Calculated properties

Zr3B4 [Immm], neutral H interstitial, 35-atom cell / HSE03 / D(E) averaged from about 0.4 eV below to about 0.4 eV above EF 0.314 states/eV per atom
Al2Co5Ti3(110) [No. 123], film thickness 8.2 Å / GGA-PBEsol / WF 4.44 eV
AgAu5Sc6, (010)-oriented film, around 7 Å thick, {110} surface in the parent cubic setting, substitutional Pd on the outermost Au sites / GGA-PBEsol / mean nearest-neighbour distance 2.765 Å / height difference Δz between the highest and lowest atoms 4.695 Å / distance from a substituted site to the nearest host atom in the film 2.651 Å
PbN3Cl [No. 11], V(N)⁰ defect (site 1 of 3), cell size N_atoms = 40 / GGA-PBEsol (remark: doubtful) / total magnetic moment per cell 0.333 μ_B / maximum atom-resolved spin moment 0.031 μ_B
InPt4(100) [No. 87], film thickness 12.5 Å / r²SCAN+SOC / WF 5.02 eV
Ga7PAs2Sb4 [No. 44], V(Sb)⁰ defect (site 4 of 4), 28-atom supercell, referenced to the pure elements / optB88-vdW (remark: doubtful: it includes the strain energy of another functional's geometry) / formation enthalpy 1.92 eV
Al2GaN3(100) [No. 12], film thickness 6.2 Å / r²SCAN+D3(BJ) / surface energy 1.62 J/m^2
GaCoRuZr [No. 216], Zr(Ga)⁰ defect, cell size N_atoms = 32 / GGA-PBEsol / D(E) averaged from about 0.4 eV below to about 0.4 eV above EF 0.394 states/eV per atom
AlAu6MgBa2 [No. 166] / r²SCAN / D(E) averaged from about 0.2 eV below to about 0.2 eV above EF 0.415 states/eV per atom
Nb4AlC2As [P-6m2] / vdW-DF3-opt1 / D(E) averaged from about 0.4 eV below to about 0.4 eV above EF 0.383 states/eV per atom
AgInSe2 [Pna21], (010) surface, 4.3 Å film / TASK / computed minimum direct band gap 2.467 eV [observed: bulk AgInSe2 (I-42d): band gap 1.2 eV]
LaCaBaN2 [No. 10] / rev-vdW-DF2 / D(E) averaged from about 0.4 eV below to about 0.4 eV above EF 0.309 states/eV per atom / ΔE_mix vs. R-3m Ca2LaN2 and R-3m Ba2LaN2 10.46 meV/atom